DFT results

Q: What does r²SCAN+rVV10 give for the band of the rock of BH2 bonded to two Ge (one mode per cell) at the reacting site after the step BH3(g) + H* → BH2* + H2(g) (at a surface Ge atom next to Ge) on Si(001)-(2×1):H surface (cell covering 2.4 square nanometres) (remark: not checked against measurements; this method's intensities are noisy on Si and Ge, and weak ones by twofold or more; the product may have lower forms)?
A: The infrared intensity (per cell, field normal to the surface) is 0.0 km/mol.

Task: estimate the r²SCAN+rVV10 result for the band of the O-H stretch of OH bonded to Si (one mode per cell) at the reacting site after the step O-SiH2I* + H2O → O-SiH2(OH)* + HI (earlier: SiH2I2 binds at O-H and loses I as HI) on α-cristobalite SiO₂(101) surface with 4.9 single silanol groups per nm² (cell covering 1.6 square nanometres) (remark: not checked against measurements; the product may have lower forms).
Answer: infrared intensity (per cell, field normal to the surface) 7.1 km/mol

Task: estimate the GGA-PBEsol result for the band of the N-H stretch of NH bonded to two Si (2 modes per cell) on a-Si₂N₂O surface (1.7 NH₂ nm⁻², 3.4 OH nm⁻², 3.4 NH nm⁻²) (cell covering 1.2 square nanometres) (remark: not checked against measurements; one small patch, and a learned potential made the glass; rough, from few k-points).
Answer: infrared intensity (per cell, summed over both in-plane directions) 480 km/mol

Task: estimate the GGA-PBEsol result for the band of the O-C stretch of CH3 bonded to O (mixed with the rock of CH3 bonded to O; the higher in wavenumber of 2 such; one mode per cell) at the reacting site after the step O-H* + Hf(OMe)4 → O-Hf(OMe)3* + MeOH on hydroxylated α-Al₂O₃(0001) slab bearing 15.3 bridging OH per square nanometer of surface (cell covering 1.4 square nanometres) (remark: not checked against measurements; the product may have lower forms).
Answer: infrared intensity (per cell, field normal to the surface) 78 km/mol

Q: What does GGA-PBEsol give for the band of the rock of CH3 bonded to Si (the highest in wavenumber of 3 such; 3 modes per cell) at the reacting site after the step O-H* + SiMe3Cl → O-SiMe3* + HCl on hydroxylated monoclinic HfO2(-111), with 2.3 terminal OH and 2.3 bridging OH per nm² (1.3 nm² cell) (remark: not checked against measurements; the product may have lower forms)?
A: The infrared intensity (per cell, field normal to the surface) is 17 km/mol.

Task: estimate the r²SCAN+rVV10 result for the band of the skeletal bend at Mo bonded to Cl and three O (mixed with the skeletal bend at In bonded to six O; 3 modes per cell) at the reacting site after the step O-H* + MoO2Cl2 → O-MoO2Cl* + HCl on hydroxylated bixbyite In₂O₃(111) slab carrying 3.4 bridge-bonded OH per nm² (cell covering 1.8 square nanometres) (remark: not checked against measurements; the product may have lower forms).
Answer: infrared intensity (per cell, field normal to the surface) 8.2 km/mol

Q: What does rev-vdW-DF2 give for the band of the twist of CH2 bonded to C and Si (mixed with the rock of CH3 bonded to C; the higher in wavenumber of 2 such; one mode per cell) at the reacting site after the step N-H* + Si(nPr)Cl3 → N-Si(nPr)Cl2* + HCl on β-phase Si₃N₄ (0001) surface with areal densities of 6.0 NH₂/nm² and 6.0 NH/nm² (cell covering 1.5 square nanometres) (remark: not checked against measurements; the product may have lower forms)?
A: The infrared intensity (per cell, field normal to the surface) is 1.2 km/mol.

Q: What does GGA-PBEsol give for the band of the Si-H stretch of SiH bonded to three Ge (one mode per cell) at the reacting site after the step Si-H* + Hf(NMe2)4 → Si-Hf(NMe2)3* + HNMe2 on hydrogen-terminated Si₀.₅Ge₀.₅(100) (2×1 reconstruction, one hydrogen atom at each end of every dimer) (cell covering 1.2 square nanometres) (remark: not checked against measurements; one random arrangement of the alloy; the product may have lower forms; rough, from few k-points)?
A: The infrared intensity (per cell, summed over both in-plane directions) is 36 km/mol.

Task: estimate the rev-vdW-DF2 result for the band of the antisymmetric Si-H stretch of SiH3 bonded to Ge (2 modes per cell) at the reacting site after the step SiH4(g) → SiH3* + H* (at two bonded surface atoms (bare Ge and bare Ge)) on otherwise H-covered Ge(110) (1.4 nm² cell) (remark: not checked against measurements; the product may have lower forms).
Answer: infrared intensity (per cell, field normal to the surface) 0.0 km/mol